compound & space group & system & method & remark & result \\
\hline
BaS$_3$Te & Pnma, #62 & Ba$_\text{i}$ center, Δμ at the growth limit of lowest defect ΔH$_f$ & r2SCAN+rVV10 with HSE06 band edges & further charges may be stable & defect formation energy ΔH$_D$,q (q = +2, E$_F$ = E$_V$) 0.96 eV; defect formation energy ΔH$_D$,q (q = +1, E$_F$ = E$_V$) 2.68 eV; defect formation energy ΔH$_D$,q (q = 0, E$_F$ = E$_V$) 3.94 eV \\
Sn$_2$P$_2$Se$_6$ (tin hexaselenohypodiphosphate) & P2$_1$/c, #14 & I$_\text{Se}$ center, 4e site (0.1, 0.19, 0.94) & r2SCAN+rVV10 with HSE06 band edges & - & (+1/-1) CTL above the VBM 1.08 eV; (+1/-1) CTL below the CBM 0.63 eV \\
BaO$_6$Sr$_5$ & C2/m, #12 & (111)-oriented surface, terminated by Sr$_2$O$_2$ over BaSrO$_2$ & r²SCAN & - & E$_{SS}$ − E$_V$ (filled surface states) 0.22 eV; energy of the lowest unoccupied surface state below the CBM 0.60 eV; mean of the two principal surface stresses (tension positive) 0.6 N/m \\
Ag$_2$HgS$_2$SnTe$_2$ & Fmm2, #42 & (111)-oriented surface, terminated by half a layer of Hg over S and, on the other side, terminated by half a layer of Hg over Te & r2SCAN+rVV10 & - & mean surface excess energy per unit area 0.36 J/m2; azimuthally averaged mean surface stress (tensile > 0) -0.1 N/m \\
dmitryivanovite (calcium monoaluminate) & - & Cl$_\text{O}$ center, 4e site (0.49, 0.66, 0.56) & HSE & - & (+1/-1) CTL above the VBM 5.34 eV; (+1/-1) CTL below the CBM 0.92 eV \\
BeP$_2$ (beryllium diphosphide) & C2/c, #15 & - & r²SCAN & - & cell volume per atom 15.8 Å³ per atom \\
InP (indium monophosphide) & - & O$_\text{P}$–Si$_\text{In}$ & HSE & - & (+2/0) CTL above the VBM 0.79 eV; (+2/0) CTL below the CBM 0.56 eV \\
SnO & Cmce & (110) surface, ending in O over Sn, pattern: 2 of 2 that end so & r2SCAN+rVV10 & - & mean of the two principal surface stresses (tension positive) -0.1 N/m \\